Simulation summary

Task: estimate the r2SCAN meta-GGA result for BaNbS₃ (P6₃/mmc, hexagonal).
Answer: volume 23.7 Å³ per atom

Q: What does r2SCAN meta-GGA give for ThHfN₂ (R3̄m, rhombohedral)?
A: The volume is 14.1 Å³ per atom.

Q: What does GGA-PBEsol give for SrMg₉Al₃ (C2/m, monoclinic)?
A: The volume is 22.4 Å³ per atom.

Task: estimate the r²SCAN+rVV10 result for CuGa₅Se₄S₄ (P4̄2m, tetragonal).
Answer: volume 21.9 Å³ per atom